crystal & theory & remark & computed insulator gap [eV] \\
\hline
amorphous P0.6Si0.4O2.3 gate dielectric on GaN & dielectric-dependent PBE0 & a learned potential made the glass & 9.516 \\
amorphous Al0.7Sm0.3O1.5 gate dielectric on GaN & dielectric-dependent PBE0 & a learned potential made the glass; 4f levels left out & 6.583 \\
amorphous LaO1.09N0.27 gate dielectric on Si & dielectric-dependent PBE0 & a learned potential made the glass; this method failed its lab check & 3.208 \\
amorphous Al0.7Zn0.3O1.35 gate dielectric on GaN & dielectric-dependent PBE0 & a learned potential made the glass & 6.051 \\
amorphous Hf0.9Al0.1O1.95 gate dielectric on 4H-SiC & dielectric-dependent PBE0 & a learned potential made the glass & 6.068 \\
amorphous In0.7Sc0.3O1.29N0.14 gate dielectric on Si & dielectric-dependent PBE0 & a learned potential made the glass; this method failed its lab check & 2.848 \\
amorphous Hf0.7Nb0.3O2.15 gate dielectric on GaN & dielectric-dependent PBE0 & a learned potential made the glass & 5.575 \\
amorphous Hf0.8Si0.2O1.45N0.36 gate dielectric on monolayer MoTe2 & dielectric-dependent PBE0 & a learned potential made the glass; this method failed its lab check & 5.290 \\
amorphous CaO gate dielectric on monolayer WSe2 & dielectric-dependent PBE0 & a learned potential made the glass; this method failed its lab check & 4.768 \\
amorphous Zn0.9Hf0.1O0.8N0.2 on Ge & dielectric-dependent PBE0 & a learned potential made the glass; this method failed its lab check & 2.528 \\
amorphous Dy0.8Al0.2O1.5 gate dielectric on monolayer MoS2 & dielectric-dependent PBE0 & a learned potential made the glass; this method failed its lab check; 4f levels left out & 5.733 \\
amorphous SixTi1−xO2 (x = 0.8) gate dielectric on monolayer MoTe2 & dielectric-dependent PBE0 & a learned potential made the glass; this method failed its lab check & 7.758 \\
amorphous ZrxSi1−xO2 (x = 0.9) gate dielectric on GaP & dielectric-dependent PBE0 & a learned potential made the glass; this method failed its lab check & 5.699 \\
amorphous Nb0.9La0.1O2.4 gate dielectric on GaN & dielectric-dependent PBE0 & a learned potential made the glass & 5.283 \\
amorphous AlBO3 gate dielectric on InGaAs2 & dielectric-dependent PBE0 & a learned potential made the glass; this method failed its lab check & 8.479 \\
amorphous Sn0.6Zn0.4O1.6 on Si & dielectric-dependent PBE0 & a learned potential made the glass; this method failed its lab check & 2.995 \\
amorphous P2O5 gate dielectric on monolayer MoS2 & dielectric-dependent PBE0 & a learned potential made the glass; this method failed its lab check & 8.908 \\
amorphous Sc0.8Ga0.2O1.5 on GaN & dielectric-dependent PBE0 & a learned potential made the glass & 5.776 \\
amorphous Al0.6Si0.4N1.13 gate dielectric on GaN & dielectric-dependent PBE0 & a learned potential made the glass & 4.251 \\
amorphous Ta0.9Sc0.1O2.4 gate dielectric on Ga2AsP & dielectric-dependent PBE0 & a learned potential made the glass; this method failed its lab check & 5.574 \\
amorphous B0.6Si0.4N1.13 gate dielectric on 3C-SiC & dielectric-dependent PBE0 & a learned potential made the glass; this method failed its lab check & 4.898 \\
amorphous B0.8Ti0.2O1.37N0.15 gate dielectric on Si & dielectric-dependent PBE0 & a learned potential made the glass; this method failed its lab check & 6.783 \\
amorphous Si0.7Al0.3O1.59N0.18 on GaN & dielectric-dependent PBE0 & a learned potential made the glass & 8.084 \\
amorphous Ca0.8Hf0.2O1.2 on SiGe3 & dielectric-dependent PBE0 & a learned potential made the glass; this method failed its lab check & 5.225 \\